Formula & Space group & experimental value & Method & Shear modulus [GPa] & Young's modulus [GPa] & Poisson ratio & Density [g/cm³] & Hydrostatic bulk modulus [GPa] & Universal anisotropy index \\
\hline
monoclinic Zr$_{4}$GeTe$_{4}$ & C2/m & - & r²SCAN+rVV10 & 39.5 & 96.4 & 0.22 & 6.73 & 57.4 & 0.80 \\
tetragonal Ru$_{3}$V$_{2}$ & I4/mmm & - & r²SCAN & 108 & 284 & 0.32 & 9.91 & 260 & 0.03 \\
trigonal NiBa$_{2}$F$_{6}$ & P$\bar{3}$m1 & - & r²SCAN+U & 37.7 & 97.9 & 0.30 & 5.76 & 81.0 & 0.08 \\
monoclinic FeHf$_{2}$P & P2$_{1}$/m & - & r²SCAN & 91.3 & 229 & 0.25 & 11.2 & 155 & 0.44 \\
hexagonal NiZrP & P6$_{3}$/mmc & - & r²SCAN & 104 & 262 & 0.26 & 6.80 & 181 & 0.11 \\
Ba2BiZnO5 & Cmc21 & - & r²SCAN & 27.9 & 73.1 & 0.31 & 6.98 & 56.3 & 3.5 \\
tetragonal Au$_{4}$Lu & I4/m & - & r²SCAN & 36.8 & 101 & 0.38 & 17.2 & 135 & 1.1 \\
Pd2Si & R-3m & Pd2Si (P-62m): density = 9.59 g/cm³ & r²SCAN & 56.2 & 151 & 0.34 & 9.00 & 150 & 0.96 \\
Co2(TeO3)F2 & Pnma & - & r²SCAN+U & 43.5 & 111 & 0.27 & 5.47 & 80.1 & 0.19 \\
Y4GeO8 & Pnma & Y4GeO8 (phase not stated): density = 5.1 g/cm³ & r²SCAN & 58.5 & 153 & 0.31 & 5.26 & 127 & 0.47 \\
tetragonal Al$_{2}$Cu$_{2}$IrNiTi$_{2}$ & P$\bar{4}$m2 & - & r²SCAN & 62.5 & 168 & 0.34 & 8.16 & 179 & 2.1 \\
ZrTaC2 & P4/mmm & - & r²SCAN & 209 & 504 & 0.20 & 10.3 & 283 & 0.07 \\